Calculated properties

compound, symmetry, system, method, one-dimensional root-mean-square displacement of iron at 0 K from r2SCAN+U [Å], one-dimensional root-mean-square displacement of iron at 298 K from r2SCAN+U [Å]
Fe2O3, "C2/m, #12", element: Fe, "harmonic phonons (r²SCAN+U, with PBEsol+U's Born charges)", 0.0391, 0.068